compound; space group; functional; remark; result
trigonal rubidium plutonium tin iodide RbPuSnI6; P312; r2SCAN+U; -; "shortest Pu–I distance 3.12 Å; shortest Sn–I distance 3.18 Å; shortest Rb–I distance 3.68 Å"
orthorhombic Cs2MgHF3; Immm; r2SCAN meta-GGA; -; "shortest Mg–F distance 1.97 Å; shortest Mg–H distance 2.12 Å; shortest Cs–F distance 2.99 Å"
beta-Cu2HgI4; -; r2SCAN+rVV10; -; "density of states effective mass for electrons 0.25 mₑ; conduction band effective density of states N_c at room temperature 3.2e+18 cm^-3; energy separation between the two lowest conduction bands 2.06 eV; m_h* 1.1 mₑ; density-of-states mass m_d* for holes 2.6 mₑ; valence band effective density of states N_v at room temperature 1.1e+20 cm^-3"
NaCl-type AmP; -; r2SCAN meta-GGA; metallic, and in good metals electrons carry most of the heat; "Pugh's ratio B/G 1.45; longitudinal speed of sound 3.77 km/s; transverse elastic wave velocity v_t 2.26 km/s; Debye sound velocity v_D 2.50 km/s; Debye temp. 257 K; theoretical minimum κ_L 0.55 W m⁻¹ K⁻¹"
tetragonal yttrium ruthenium antimonide Y5Ru2Sb; I4/mcm; r2SCAN meta-GGA; -; "Y-4d N(E_F) per eV per Y atom 0.80; Ru-4d N(E_F) per eV per Ru atom 0.57; Sb-5s N(E_F) per eV per Sb atom 0.014; Sb-5p N(E_F) per eV per Sb atom 0.21"
C12H12N2OS; P21; r2SCAN + SOC; -; "spin-orbit-induced spin splitting in the valence band 0.00 meV; conduction-band spin splitting 0.00 meV"
orthorhombic CaMg2PtAl3Ge2; Amm2; r2SCAN meta-GGA; -; "450 nm reflectance 54 %; 550 nm reflectance 56 %; 633 nm reflectance 54 %; 650 nm reflectance 53 %"
tetragonal ordered LaCu2Sn0.5Ge1.5; P-4m2; r2SCAN meta-GGA; -; "average partial charge on lanthanum by Bader partitioning 1.54 e; average partial charge on copper by Bader partitioning -0.30 e; average partial charge on tin by Bader partitioning -0.09 e; average partial charge on germanium by Bader partitioning -0.60 e"